Calculated properties

Calculations on ZnMnF<sub>4</sub> in P2<sub>1</sub>/c (ion: F, by: vacancy, directions: 1) with r2SCAN+U (on a learned potential's structures, which DFT didn't relax again where its forces were small, with any size correction from that potential's own relaxations) (remark: here with no correction for the supercell's size) yield a migration barrier for F by vacancies along the easiest path of 0.20 eV.
With r2SCAN+rVV10 (on a learned potential's structures, which DFT didn't relax again where its forces were small, with any size correction from that potential's own relaxations), we obtain for LaPrF<sub>6</sub> in P321 (ion: F, by: vacancy, directions: 1) a migration barrier for F by vacancies along the easiest path of 0.27 eV.